DFT results

formula, space group, system, method, remark, surface energy per unit area [J m⁻²]
SrGa4O7, C2/c, (100) surface, r2SCAN, -, 1.36
In4GeSe4(100), #205, -, r2SCAN, -, 0.51
BaCa2MgSi2O8, P-3, (01-11) surface, r²SCAN+rVV10, -, 1.31
MgZnSeS(11-20), #156, -, r²SCAN+rVV10, -, 0.62
K2MnCr2S6, Cm, (13-2) surface, r2SCAN, may be polar, 0.44
MgCdO2(100), #33, -, r2SCAN, -, 1.16
α'-Sr2SiO4, Pnma, (013) surface, r2SCAN, -, 0.99
CaZnBi2(100), #129, -, r2SCAN, -, 0.40
ZrSi2-type hafnium digermanide(001), -, -, r2SCAN, -, 1.15
PbGa2O4(010), #40, -, r2SCAN, -, 0.92
CsCl-type TiFe(111), -, spin-paired calculation, r2SCAN, -, 3.25
Sr2Ru3O10(423), #5, -, r2SCAN, perhaps lowered by a distortion, 0.68